PBE+U predicts that SrFeCo4O7 in Cmc21 has a computed gap between filled and empty bands at the mesh's k-points, which can be wider than the band gap (0 if under 0.1 eV) of 0.45 eV.
DFT (r2SCAN) predicts that ZrTiV₂N₄ in P2/m (-2.4% biaxial strain in the (001) plane) (remark: doubtful) has a volume of 9.5 Å³/atom.